Simulation summary

| Formula | Symmetry | Functional | Result |
|---|---|---|---|
| Fe2MoO6 | R3m | r²SCAN+U | maximum local moment m_max 3.84 μ_B; spontaneous magnetization 0.00 T; min(E_non-FM) − EFM -196 meV per magnetic atom |
| LaMn2SnBi5 | P4/nmm | r²SCAN+rVV10 | maximum local moment m_max 4.19 μ_B; spontaneous magnetization 0.00 T; unsigned degree of spin polarisation at EF 0.00 %; min(E_non-FM) − EFM -7 meV per magnetic atom |
| Ti2V4Mo3C9 | P-6m2 | r2SCAN | maximum local moment m_max 0.23 μ_B; spontaneous magnetization 0.00 T; unsigned degree of spin polarisation at EF 6 % |
| Cr2Sn2S5 | Pbcm | r²SCAN+rVV10 | maximum local moment m_max 2.73 μ_B; spontaneous magnetization 0.00 T; min(E_non-FM) − EFM -10 meV per magnetic atom |